Simulation summary

Compound & Space group & Case & Method & Remark & Result \\
\hline
single Ti adatom at a close-packed step on vicinal Pt(100) & - & - & r2SCAN+rVV10 & this method missed its lab check on barriers; the adatom is metastable, as it's lower once it enters or rearranges the surface & diffusion barrier for hopping along the lower step edge 0.953 eV \\
Fe_2 on β-Si$_{3}$N$_{4}$(10$\bar{1}$0) (4.5 NH$_{2}$ nm⁻² and 4.5 NH nm⁻²) & - & lowest form found, unreacted with the surface & r2SCAN+rVV10 & this method missed its lab check; the flat form isn't level & E/atom above the bulk metal 3.15 eV; per-atom atomisation energy of the adsorbed cluster into gas-phase atoms, leaving the clean slab 1.74 eV \\
bare Ir(111) & - & surface Ir atom (bonded to 9 Ir, and to Ru of the adsorbate; 0.1 Å above the adsorbate-free surface's top heavy atom) beside the adsorbed product of the step RuO4 → RuO3* + O*, coverage 0.98 per nm² & r2SCAN+rVV10 & the product may have lower forms & smallest bonded Ir–Ir distance 2.67 Å; longest Ir–Ir bond length 2.82 Å; Ir–Ru(ads) bond length 2.52 Å \\
amorphous gallium zinc oxide with an atomic Ga:Zn ratio of 1:1 & - & Zn atom (bonded to 4 O; 3.02 Å from the defect) at an O vacancy (charge 0; the missing O was bonded to 3 Ga; nearest metals Ga at 1.6 Å, Ga at 1.7 Å, Ga at 2.4 Å, Zn at 3.0 Å and Zn at 3.4 Å) & HSE06 on r2SCAN geometries & such values missed their lab check; a learned potential made the glass & electric quadrupole interaction constant C_Q(⁶⁷Zn) 20.1 MHz \\
adsorbed Cl atom on the Al-terminated (110) surface of Al$_{3}$Ta carrying 17.2 preadsorbed Al per nm² & - & 1.4 nm² cell & RPBE//rev-vdW-DF2 & the same calculation in rev-vdW-DF2 missed its lab check on clean surfaces & ΔE$_{ads}$ (negative for stable adsorption) -3.30 eV; adsorption energy relative to that on the clean surface (positive = destabilized) 0.24 eV \\
purple gold & Fm$\bar{3}$m & fluorite-type structure, in shear on (001) along [110], other stresses relaxed & DFT-r2SCAN & past the first instability in r2SCAN & minimum acoustic wave modulus ρv_min² (14% shear strain) -1.3 GPa; minimum acoustic wave modulus ρv_min² (22.8% shear strain) -18.8 GPa \\
fluorinated monoclinic HfO2(-111), with 18.3 F per nm² & - & reaction Hf(acac)* + F* + Hacac(g) → Hf(acac)2* + HF(g) at a top Hf atom (originally bonded to 6 F; already out on the surface, 6.3 Å from its lattice site), in a rebuilt form of the surface, 1.31 nm² cell & r2SCAN+rVV10 & not checked against measurements; the surface has many rebuilt forms, and lower ones may exist; the surface is metastable, as it has a lower form & energy of reaction for ligand uptake -0.77 eV \\
amorphous InGaZnO_x (In/Ga/Zn molar ratio 3/2/1) & - & O atom (neighbours In at 2.09 Å (which has 6 O), In at 2.20 Å (6 O), In at 2.23 Å (6 O), In at 2.53 Å (5 O); 2.5 Å from the defect) at an O vacancy holding two H (charge 0; as two H on metals; the missing O was bonded to 2 In and 1 Ga; nearest metals Ga at 2.0 Å, In at 2.0 Å, In at 2.2 Å, Ga at 3.2 Å and Ga at 3.4 Å) & DFT-r2SCAN & not checked against measurements; a learned potential made the glass; with the core hole its sign may differ & initial-state O 1s core-level binding energy shift relative to the O average in the defect-free film -0.41 eV; O 1s BE shift (initial state only, same atom, defective minus pristine) -0.39 eV \\
C vacancy near the SiO$_{2}$/4H-SiC(1$\bar{1}$00) interface & - & 0.2 Å into the 4H-SiC from interface 1, at a site bonded to 1 O + 3 Si & DFT-HSE06 & one site in one model; the defect moves or rebonds away from this site; its rebonding leaves an atom further out short of a bond; not converged with the cell's size; this method missed its lab check & disproportionation energy U_eff for 2 D^q → D^(q+1) + D^(q−1), q = -1 -0.05 eV \\
first intermediate in the aqueous cleavage of the Si-Si bond of SiH3-SiH3 (a cluster model of silicon) by OH⁻ & - & 4 further explicit waters, etchant at 1 mol/L, associative path; at this point: adduct & ωB97M-V/SMD//B3LYP-D4 & - & Si-Si WBO (bond to leaving group) 0.97; IAO-derived charge of the silicon center 0.54 e; partial charge on the leaving silicon from intrinsic atomic orbital analysis 0.31 e; Si-O Wiberg bond order (new bond) 0.35 \\
wz-ZnO with Ce and compensating vacancies on 2.08% and 2.08% of the cation lattice sites, respectively & - & stress-free, one quasi-random Zn46CeO48 cell & DFT-PBEsol & not checked against measurements & static k value perpendicular to the c-axis at fixed strain 11.31; ε$_{∥}$(0) for E ∥ c at fixed strain 11.44 \\
clean Cu(111) surface & - & C atom (in C8H13Pt; bonded to 3 H and Pt; one of 2 alike) of the adsorbed product of the step Pt(MeCp)Me3 → Pt(MeCp)Me2* + Me*, coverage 1.14 per nm² & r2SCAN ΔSCF on r2SCAN+rVV10 geometries & not checked against measurements; the product may have lower forms & C 1s binding energy plus the adsorbate-free surface's work function, minus the 1s binding energy of C bonded to 3 H and Pt in gas-phase Pt(MeCp)Me3 -0.54 eV; initial-state part of the C 1s shift (relative to C bonded to 3 H and Pt in gaseous Pt(MeCp)Me3, after adding the adsorbate-free surface's work function) 1.58 eV; final-state (screening) part of the C 1s shift (relative to C bonded to 3 H and Pt in gaseous Pt(MeCp)Me3, after adding the adsorbate-free surface's work function) -2.12 eV \\